Simulation summary

We ran DFT (r2SCAN) on Dy<sub>2</sub>Te<sub>4</sub>SO<sub>14</sub> in P-1 and found that its electrons per atom (filled shells, Dy 5d) is 1.1, its band centre from the valence band top (filled shells, Dy 5d) is -3.20 eV, its electrons per atom (filled shells, Te 5s) is 1.4, its band centre from the valence band top (filled shells, Te 5s) is -7.86 eV, its electrons per atom (filled shells, Te 5p) is 1.9 and its band centre from the valence band top (filled shells, Te 5p) is -4.05 eV.

When VWNiIr in Pmmm is calculated with DFT (r2SCAN), the electrons per atom (filled shells, V 3d) is 3.9, the band centre from the Fermi level (filled shells, V 3d) is -2.13 eV, the electrons per atom (filled shells, W 5d) is 5.0, the band centre from the Fermi level (filled shells, W 5d) is -3.10 eV, the electrons per atom (filled shells, Ni 3d) is 8.7 and the band centre from the Fermi level (filled shells, Ni 3d) is -2.33 eV.

When Mg<sub>3</sub>Pd in Pmmn is calculated with DFT (r2SCAN), the electrons per atom (filled shells, Pd 4d) is 9.7 and the band centre from the Fermi level (filled shells, Pd 4d) is -3.17 eV.

We ran DFT (r2SCAN) on SrY<sub>3</sub>Ir<sub>8</sub> in R3m and found that its electrons per atom (filled shells, Y 4d) is 2.1, its band centre from the Fermi level (filled shells, Y 4d) is -2.90 eV, its electrons per atom (filled shells, Ir 5d) is 8.0 and its band centre from the Fermi level (filled shells, Ir 5d) is -2.87 eV.

When Ba2UMg2As4 in C2/m is calculated with r²SCAN+rVV10, the electrons per atom (filled shells, Ba 5p) is 6.0, the band centre from the Fermi level (filled shells, Ba 5p) is -13.91 eV, the electrons per atom (filled shells, U 6d) is 2.6, the electrons per atom (filled shells, U 5f) is 2.9, the band centre from the Fermi level (filled shells, U 5f) is -0.88 eV and the electrons per atom (filled shells, As 4s) is 1.7.

When Ca<sub>3</sub>Ag<sub>4</sub>Au<sub>4</sub> in Immm is calculated with DFT (r2SCAN), the electrons per atom (filled shells, Ag 4d) is 9.9, the band centre from the Fermi level (filled shells, Ag 4d) is -4.76 eV, the electrons per atom (filled shells, Au 5d) is 9.8 and the band centre from the Fermi level (filled shells, Au 5d) is -4.57 eV.

We ran DFT (r2SCAN) on Sc<sub>4</sub>CoIn<sub>3</sub> in P4/mmm and found that its electrons per atom (filled shells, In 5p) is 2.5 and its band centre from the Fermi level (filled shells, In 5p) is -2.57 eV.

When CsRb<sub>2</sub>Bi in Fm-3m is calculated with r²SCAN+rVV10, the electrons per atom (filled shells, Bi 6p) is 4.8 and the band centre from the valence band top (filled shells, Bi 6p) is -0.39 eV.

We ran DFT (r2SCAN) on YMg<sub>2</sub>Si<sub>2</sub> in P4/mmm and found that its electrons per atom (filled shells, Y 4d) is 2.3, its band centre from the Fermi level (filled shells, Y 4d) is -2.44 eV, its electrons per atom (filled shells, Si 3p) is 3.6 and its band centre from the Fermi level (filled shells, Si 3p) is -3.21 eV.

We ran DFT (r2SCAN) on Sc<sub>3</sub>Ir<sub>2</sub>CuAl<sub>3</sub> in P-62m and found that its electrons per atom (filled shells, Al 3p) is 2.4 and its band centre from the Fermi level (filled shells, Al 3p) is -3.23 eV.

We ran DFT (r2SCAN) on MgCu4ZnGa2 in P4/mmm and found that its electrons per atom (filled shells, Cu 3d) is 9.8, its band centre from the Fermi level (filled shells, Cu 3d) is -3.77 eV, its electrons per atom (filled shells, Zn 3d) is 10, its band centre from the Fermi level (filled shells, Zn 3d) is -8.07 eV, its electrons per atom (filled shells, Ga 4s) is 1.4 and its band centre from the Fermi level (filled shells, Ga 4s) is -7.35 eV.

We ran r²SCAN+rVV10 on C<sub>18</sub>H<sub>17</sub>N<sub>3</sub>O<sub>2</sub> in P-1 and found that its electrons per atom (filled shells, N 2p) is 3.0 and its band centre from the valence band top (filled shells, N 2p) is -4.26 eV.

We ran DFT (r2SCAN) on Sc<sub>6</sub>NiRh in I4/mmm and found that its electrons per atom (filled shells, Sc 3d) is 1.9, its band centre from the Fermi level (filled shells, Sc 3d) is -1.40 eV, its electrons per atom (filled shells, Ni 3d) is 8.9, its band centre from the Fermi level (filled shells, Ni 3d) is -2.08 eV, its electrons per atom (filled shells, Rh 4d) is 8.4 and its band centre from the Fermi level (filled shells, Rh 4d) is -2.97 eV.

When ScPd<sub>8</sub>Ag<sub>2</sub> in C2/m is calculated with DFT (r2SCAN), the electrons per atom (filled shells, Sc 3d) is 1.6, the band centre from the Fermi level (filled shells, Sc 3d) is -2.64 eV, the electrons per atom (filled shells, Pd 4d) is 9.4, the band centre from the Fermi level (filled shells, Pd 4d) is -2.37 eV, the electrons per atom (filled shells, Ag 4d) is 9.8 and the band centre from the Fermi level (filled shells, Ag 4d) is -4.28 eV.

We ran DFT (r2SCAN) on CrFe2GaN in C2/m and found that its electrons per atom (filled shells, Cr 3d) is 5.0, its band centre from the Fermi level (filled shells, Cr 3d) is -2.18 eV, its electrons per atom (filled shells, Fe 3d) is 6.6, its band centre from the Fermi level (filled shells, Fe 3d) is -3.03 eV, its electrons per atom (filled shells, Ga 4s) is 1.3 and its band centre from the Fermi level (filled shells, Ga 4s) is -7.53 eV.

We ran DFT (r2SCAN) on L21 Pd<sub>2</sub>TiIn and found that its electrons per atom (filled shells, In 5p) is 2.5 and its band centre from the Fermi level (filled shells, In 5p) is -3.22 eV.